HSE06 on r²SCAN+rVV10 geometries predicts that silicon-alloyed rutile TiO2 containing 1 Si in place of Ti per 8 formula units (P1 structure, (110) film constrained to the SnO2 lattice) (remark: not checked against measurements; for one orientation of the dopants) has a calculated E_gap of 3.88 eV.
RPBE//r²SCAN+rVV10 predicts that the etch step *TiF + *O + HF(g) + H2O(g) → *TiF-F + *O-H + H2O(g) (HF splitting its H-F bond over TiF and O, with H2O as the proton's relay) on fluorinated anatase TiO2(001), with 4.7 terminal F per nm² (lateral cell area of 1.28 nm²) (remark: not checked against measurements; a barrierless path may exist; a higher saddle may lie on the way; the saddle covers only a later part of the step; the saddle covers only part of the step) has a reverse activation energy from the adsorbed products of 0.52 eV.
CCSD(T)//ωB97X-D3(BJ) predicts that gaseous TaHCl2 (name: dichlorohydridotantalum) (remark: not checked against measurements; a ground state's spin is unsure) has an adiabatic electron affinity (AEA) of 1.07 eV and a negative-ion vertical detachment energy of 1.45 eV.
harmonic transition-state theory on rev-vdW-DF2 gives the reaction TiCpCl3* + SiCl3* → TiCpCl2* + SiCl4* on Si-terminated C54-TiSi2(111) (remark: this method missed its lab check on barriers; DFT didn't follow the whole path; further bonds break past the saddle) a log10 of the forward rate constant in s⁻¹ at 200 °C, per site at unit coverages of 5.5, a log10 of the forward rate constant in s⁻¹ at 300 °C, per site at unit coverages of 6.6, a log10 of the forward rate constant in s⁻¹ at 400 °C, per site at unit coverages of 7.3 and a log10 of the site-normalized backward rate constant in s⁻¹ at unit coverages, 300 °C of 10.9.
r²SCAN+rVV10 predicts that Ga and La co-doped wurtzite AlN (16.7% and 16.7% of cation sites, respectively) (fully relaxed, single Al32Ga8La8N48 SQS) has a basal-plane static dielectric constant at fixed strain of 11.86 and an ε∥(0) for E ∥ c at fixed strain of 13.53.
r²SCAN gives a N interstitial (N_i) in bixbyite indium(III) oxide in Ia-3 (charge +1, C1 symmetry, atom: the defect's N, with 1 O and 3 In as neighbours) an on-site IFC along the stiffest principal axis (rest of the lattice fixed) of 59.7 eV/Å², an intermediate principal value of the onsite force-constant tensor Φii (all other atoms clamped) of 9.11 eV/Å² and a lowest eigenvalue of the single-atom Hessian (all other atoms frozen) of 3.75 eV/Å².
PBE0-D3(BJ)//ωB97X-D3(BJ) gives gaseous BBr3(NCMe) (name: (acetonitrile)tribromoboron) (remark: not checked against measurements) a VIE of 8.85 eV, an IE_ad of 8.63 eV, a vertical electron affinity (VEA) of 0.20 eV, an adiabatic electron affinity (AEA) of 1.56 eV and a negative-ion vertical detachment energy of 3.28 eV.
LDA predicts that polar orthorhombic (Pca2_1) Hf0.5Zr0.5O2, La on 6.25% of cation sites, Sc on 6.25% of cation sites, compensating O vacancies on 3.12% of O sites (unstressed, one Hf14Zr14La2Sc2O62 special quasi-random structure, single-domain, long axis labelled 1, positive 3 along the polarization relative to the fluorite parent phase) (remark: not checked against measurements; the polar phase is strongly distorted) has an e33 of -0.28 C/m2, an e31 of 0.79 C/m2, an e32 of -0.58 C/m2, an e15 of 0.35 C/m2 and an e24 of 0.91 C/m2.
r²SCAN+rVV10 gives a proton bound to O at the 180° domain wall on (11-20) in wurtzite ZnO (the armchair inversion boundary, charge +1, one defect per 116 Å² of wall, wall moving held flat) (remark: not checked against measurements; the defect partly reverses its neighbours; uncorrected for its images' field, which can attract the wall) a migration barrier for the domain-wall step through the defect, easier direction of 0.879 eV, an energy barrier for the domain wall to step through the defect in the harder direction of 0.879 eV, an overall DW propagation barrier across the defect site (easier direction) of 1.363 eV and an overall DW propagation barrier across the defect site (harder direction) of 1.365 eV.
LAK on r²SCAN geometries predicts that a Zn atom (bonded to 4 O at 1.90 to 2.01 Å) in indium zinc oxide (amorphous, 1 In per 5 Zn) (defect-free, melt-quenched sample 1) (remark: such values missed their lab check; a learned potential made the glass) has a QCC C_Q for Zn-67 of -14.1 MHz.
r²SCAN+rVV10 gives the reaction Si-H + HCl → Si-Cl + H2 of one molecule with one Si-H bond in hydrogenated amorphous SiCN with 39 atomic percent hydrogen (simulated as Si36N22C28H54) (at one 1.49 Å bond picked as typical, with the attacked Si bonded to 1 H, 2 N and 1 C, and the leaving H to 1 Si, with the molecule beside it, before it reacts) (remark: the glass is a bond-switching model) a Bader charge on the attacked Si atom of 2.89 e, a partial charge (Bader) on the leaving H of -0.66 e, an AIM charge on the chlorine atom from the reactant molecule of -0.49 e and a partial charge (Bader) on the transferred H of 0.39 e.
PBE0-D3(BJ)/SMD//B3LYP-D4 predicts that Si–Ge scission by OH⁻(aq) in SiGe underneath its native oxide (cluster model: Si(OSiH3)2(GeH3)-GeH3) (associative pathway, 3 additional explicit waters, etchant concentration 1 mol/L) (remark: this method missed its lab check; in ωB97M-V/SMD it lies below a neighboring minimum, so is no barrier from that side) has a ΔG‡(TS2) with respect to the separated reactants for Si–Ge bond scission at 25 °C of 4.1 kJ mol⁻¹.